At the DFT (r2SCAN) level, a neutral As-on-Cu antisite (site 2 of 2) in Zr2Cu2GeSiAs2 [P-4m2] (32-atom cell) shows a mean outward NN displacement Δr around the defect of 0.101 angstrom and a maximum change in position of a host atom of 0.214 angstrom.

According to DFT (r2SCAN), a neutral vacancy on the Zr sublattice (8-fold site) in Zr₅Sb₃ [#193] (cell size N_atoms = 32) has a mean outward NN displacement Δr around the defect of -0.073 angstrom and a maximum change in position of a host atom of 0.107 angstrom.

According to DFT (r2SCAN), a neutral Nb vacancy in Hf3Ta2NbN6 [P3m1] (48-atom cell) has a mean outward NN displacement Δr around the defect of 0.062 angstrom and a maximum change in position of a host atom of 0.106 angstrom.

At the r2SCAN+rVV10 level, a neutral Te vacancy (site 5 of 5) in Mo4Se3Te5 [Pm] (24-atom cell) shows a mean outward NN displacement Δr around the defect of -0.079 angstrom and a maximum change in position of a host atom of 0.152 angstrom.